Calculated properties

- Hf3MoN4 [I4/mmm]: PET-OMAD-S (machine-learned potential) shear modulus (VRH average) 126.8 GPa, E_VRH 325.4 GPa, C11 545.5 GPa, C12 103.2 GPa, C13 83.57 GPa, C33 614.3 GPa
- Ba₂MgP₂ [#36]: PET-MAD-S 1.6 (machine-learned potential) shear modulus (VRH average) 24.63 GPa, E_VRH 61.09 GPa, ν_VRH 0.240, longitudinal wave speed c_L in a polycrystal 4.290 km/s, S-wave velocity of the polycrystalline material 2.508 km/s, Debye temperature from elastic constants 264.7 K
- In₃AlP₂Sb₂ [#35]: GGA-PBEsol shear modulus (VRH average) 26.64 GPa, E_VRH 68.88 GPa, ν_VRH 0.293, empirical Vickers hardness estimate 4.022 GPa, longitudinal wave speed c_L in a polycrystal 4.279 km/s, S-wave velocity of the polycrystalline material 2.316 km/s
- Sr₂CdAsSb [#36]: PET-OMat-S (machine-learned potential) shear modulus (VRH average) 21.43 GPa, E_VRH 53.51 GPa, ν_VRH 0.248, longitudinal wave speed c_L in a polycrystal 3.574 km/s, S-wave velocity of the polycrystalline material 2.068 km/s, Debye temperature from elastic constants 215.0 K
- NbRuAl [#63]: MACE-MPA-0 (machine-learned potential) shear modulus (VRH average) 82.06 GPa, E_VRH 212.2 GPa, ν_VRH 0.293, longitudinal wave speed c_L in a polycrystal 6.045 km/s, S-wave velocity of the polycrystalline material 3.270 km/s, Debye temperature from elastic constants 431.8 K
- Nb₂MoAl [#40]: PET-MAD-S 1.6 (machine-learned potential) (remark: doubtful: the cell is unstable against strain in DFT) shear modulus (VRH average) 77.78 GPa, E_VRH 200.6 GPa, ν_VRH 0.289, longitudinal wave speed c_L in a polycrystal 5.840 km/s, S-wave velocity of the polycrystalline material 3.179 km/s, Debye temperature from elastic constants 413.4 K
- Hg₅S₄Te [#119]: SevenNet-0 (machine-learned potential) shear modulus (VRH average) 6.94 GPa, E_VRH 19.79 GPa, C11 61.08 GPa, C12 29.28 GPa, C13 40.25 GPa, C33 54.17 GPa
- Ni₃Zn₂Al [#65]: PET-OMat-S (machine-learned potential) shear modulus (VRH average) 57.44 GPa, E_VRH 153.1 GPa, ν_VRH 0.333, longitudinal wave speed c_L in a polycrystal 5.456 km/s, S-wave velocity of the polycrystalline material 2.732 km/s, Debye temperature from elastic constants 398.5 K
- LiVCoAl [F-43m]: GGA-PBEsol shear modulus (VRH average) 97.10 GPa, E_VRH 240.0 GPa, C11 258.0 GPa, C12 98.04 GPa, C44 110.5 GPa
- MgY₃N [#221]: PET-OMAD-S (machine-learned potential) shear modulus (VRH average) 50.68 GPa, E_VRH 124.2 GPa, C11 132.4 GPa, C12 46.97 GPa, C44 56.78 GPa, ν_VRH 0.226
- Mg₂HfTiO₆ [#146]: MACE-MPA-0 (machine-learned potential) shear modulus (VRH average) 78.81 GPa, E_VRH 201.3 GPa, highest Γ-point phonon frequency of the simulation cell 669.3 cm-1, alloy formation enthalpy from the R-3 parent compounds MgTiO₃ and MgHfO₃ 0.048 meV/atom, ν_VRH 0.277, longitudinal wave speed c_L in a polycrystal 6.820 km/s
- TlAlNP [#26]: GGA-PBEsol shear modulus (VRH average) 40.82 GPa, E_VRH 107.1 GPa, ν_VRH 0.312, longitudinal wave speed c_L in a polycrystal 4.846 km/s, S-wave velocity of the polycrystalline material 2.534 km/s, Debye temperature from elastic constants 321.8 K
- Mg₃Hf₂ZrIr₃Al₃ [#44]: GGA-PBEsol shear modulus (VRH average) 66.34 GPa, E_VRH 173.9 GPa, highest Γ-point phonon frequency of the simulation cell 366.4 cm-1, alloy formation enthalpy from the F-43m parent compounds MgZrIrAl and MgHfIrAl -0.174 meV/atom, ν_VRH 0.311, longitudinal wave speed c_L in a polycrystal 4.901 km/s
- MgOsO₄ [#30]: MACE-MPA-0 (machine-learned potential) shear modulus (VRH average) 68.66 GPa, E_VRH 175.2 GPa, ν_VRH 0.276, longitudinal wave speed c_L in a polycrystal 5.628 km/s, S-wave velocity of the polycrystalline material 3.130 km/s, Debye temperature from elastic constants 466.6 K
- Mg₃Zn₄Se₇ [#146]: PET-OMat-S (machine-learned potential) shear modulus (VRH average) 21.62 GPa, E_VRH 56.78 GPa, C11 84.87 GPa, C12 36.03 GPa, C13 30.83 GPa, C33 90.46 GPa
- BaSr₂Cu₃O₆ [#12]: MACE-MPA-0 (machine-learned potential) shear modulus (VRH average) 59.74 GPa, E_VRH 150.9 GPa, highest Γ-point phonon frequency of the simulation cell 454.5 cm-1, alloy formation enthalpy from the P4/mmm parent compounds SrCuO₂ and BaCuO₂ 12.39 meV/atom, ν_VRH 0.264, longitudinal wave speed c_L in a polycrystal 5.662 km/s